Calculated properties

monoclinic Ba2GaTe4 [P21/c] by hybrid DFT (HSE06) -> calculated band gap 1.1 eV
tetragonal ZrCoSiH [P4/nmm] by hybrid DFT (HSE06) -> calculated band gap 0.0 eV
monoclinic K2Sn2S3 [P21/c] by G0W0 with spin-orbit coupling -> calculated band gap 2.9 eV
hexagonal MgWN2 [P63/mmc] by hybrid DFT (HSE06) -> calculated band gap 1.6 eV